Simulation summary

At the PBE+D3(BJ) level, HfSnP₂I₂ (space group Pm) (-2% biaxial strain in the (100) plane) shows an electronic DOS in a window of about ±0.2 eV centered on the Fermi energy of 0.324 states/eV per atom, an E_strain of 5.449 meV/atom and a direction-averaged in-plane stress σ_ip (positive for tension) of -1.625 GPa.

At the WC level, SnSi3 (space group Pmma) (+4.5% uniaxial strain along [010], other dimensions held) (remark: doubtful: the k-mesh, or the interpolation on it, may be too coarse) shows an electronic DOS in a window of about ±0.2 eV centered on the Fermi energy of 0.176 states/eV per atom.

At the LDA+U level, VAsF (space group Cmmm) (remark: not the ground state) shows an electronic DOS in a window of about ±0.2 eV centered on the Fermi energy of 0.360 states/eV per atom, a spin polarisation near the Fermi level of -9.06 % and a highest spin moment of any atom of 2.334 μ_B.

At the LDA level, dyscrasite (Ag₃Sb) (space group Pmm2) (+1% biaxial strain in the (001) plane) shows an electronic DOS in a window of about ±0.2 eV centered on the Fermi energy of 0.275 states/eV per atom.